DFT results

| crystal | system | method | remark | IP − IP_bare (each from the bulk valence band edge and averaged over both faces) [eV] |
|---|---|---|---|---|
| free-standing Hf₀.₅Zr₀.₅O₂ slab (parent phase: polar orthorhombic Pca21, orientation: (101), cation layers: 8) | polar axis c, Hf and Zr in alternate planes, at +1.5% biaxial strain, with 1 × (OH⁻ added on the positive face and H⁺ added on the negative face) per 38 Å² cell | HSE06 on r2SCAN+rVV10 geometries | not checked against measurements; the bare film is only metastable; sensitive to the arrangement of H | 0.19 |
| free-standing ZrO₂ slab (parent phase: polar orthorhombic Pca21, orientation: (011), cation layers: 8) | polar axis c, with 1 × (Cl⁻ added on the positive face and H⁺ added on the negative face) per 38 Å² cell | one-shot HSE06 on r2SCAN+rVV10 orbitals and geometries | not checked against measurements; the bare film is only metastable; sensitive to the arrangement of H | 1.23 |